We ran r2SCAN meta-GGA on SrRh3O6 (strontium rhodium oxide) (space group Pnma, orthorhombic) and found that its shear modulus is 78 GPa and its Young's modulus is 205 GPa. We ran r2SCAN meta-GGA on the Ni-Ir-Pd compound Ni2IrPd7 (space group P4/mmm, tetragonal) and found that its shear modulus is 67 GPa and its Young's modulus is 181 GPa. We ran r2SCAN meta-GGA on ordered Hf0.25Zr0.75SnO3 (space group Pc, monoclinic) and found that its shear modulus is 29 GPa and its Young's modulus is 70 GPa. We ran r2SCAN+U on Mn15Si8O32 (space group P1, triclinic) and found that its shear modulus is 51 GPa and its Young's modulus is 135 GPa. When CsSc2ThTe2 (cesium scandium thorium telluride) (space group P4/mmm, tetragonal) is calculated with r2SCAN meta-GGA, the shear modulus is 28 GPa and the Young's modulus is 68 GPa. We ran r2SCAN meta-GGA on WMg2Ca3Si2O12 (space group I41/acd, tetragonal) and found that its shear modulus is 64 GPa and its Young's modulus is 165 GPa. When RhO2 (space group Pnma) is calculated with r2SCAN+rVV10, the shear modulus is 76 GPa and the Young's modulus is 191 GPa. We ran r2SCAN+rVV10 on ordered Na0.5Li0.5CdAlF6 (space group I41/acd, tetragonal) and found that its shear modulus is 30 GPa and its Young's modulus is 79 GPa. When Cd3BeTe4 (space group I-42m) is calculated with r2SCAN+rVV10, the shear modulus is 18 GPa and the Young's modulus is 48 GPa. We ran r2SCAN+rVV10 on SnLiAsTe (space group I212121, orthorhombic) and found that its shear modulus is 14 GPa and its Young's modulus is 37 GPa. When LiMg2Al5Te10 (space group I-4) is calculated with r2SCAN+rVV10, the shear modulus is 16 GPa and the Young's modulus is 41 GPa. When Li4Sr2CaSi2N6 (space group C2/m) is calculated with r2SCAN meta-GGA, the shear modulus is 69 GPa and the Young's modulus is 164 GPa.